Simulation summary

When a neutral Ta-on-W antisite (6-fold site) in TaW2MoAs6 in Cm (30-atom cell, from the pure elements) is calculated with PET-OMAD-S (machine-learned potential), the formation enthalpy is -0.55 eV. We ran DFT-r2SCAN on a neutral C vacancy (VC) (next to 3 Nb and 3 Ti) in Ti₃Nb₂Al₂C₃ in R-3m, No. 166 (40-atom cell, from the pure elements) and found that its formation enthalpy is 2.33 eV. When a neutral B vacancy (VB) in Ga₃BAs₄ in P3m1, No. 156 (32-atom cell, from the pure elements) is calculated with DFT-PBEsol, the formation enthalpy is 0.29 eV. We ran DFT (LDA) on a neutral Cu vacancy (VCu) in Cu₂SiSe₄ in I-42m, No. 121 (35-atom cell, from the pure elements) (remark: doubtful: it includes the strain energy of another functional's geometry) and found that its formation enthalpy is 1.48 eV.